First-principles data

crystal	space group	method	net magnetic moment (non-collinear calculation) [μB per formula unit]
WZnO3	C2/c	r²SCAN+U, by a search for non-collinear orders	0.00